SiI2CH2CHCH2(ads) → SiICH2CHCH2(ads) + I(ads) on NiSi(111) with mixed Ni/Si termination by harmonic transition-state theory on r2SCAN+rVV10//rev-vdW-DF2 (remark: the same calculation in rev-vdW-DF2 missed its lab check on barriers; the surface itself rearranges) => log10 of the backward rate constant in s⁻¹ (300 °C, per site at unit coverages) 6.0
SiHI3* → SiI3* + H* on the Si-terminated tetragonal MoSi2(112) surface by harmonic transition-state theory on RPBE//rev-vdW-DF2 (remark: further bonds break past the saddle) => log10 of the backward rate constant in s⁻¹ (300 °C, per site at unit coverages) -0.4, log10 of the reaction probability per collision from the gas (300 °C) -8.7
reaction Rh(cyclo[CH2CHCHCHCHCH])(MeCp)* → Rh(MeCp)* + cyclo[CH2CHCHCHCHCH]* on Rh(211) by harmonic transition-state theory on rev-vdW-DF2 (remark: this method missed its lab check on barriers) => log10 of the backward rate constant in s⁻¹ (300 °C, per site at unit coverages) 6.2
HCl* + O* → OH* + Cl* step on the Al-terminated (110) facet of Al3Ti by harmonic transition-state theory on r2SCAN+rVV10//rev-vdW-DF2 (remark: the same calculation in rev-vdW-DF2 missed its lab check on barriers; no saddle was found on the path) => log10 of the backward rate constant in s⁻¹ (300 °C, per site at unit coverages) 8.9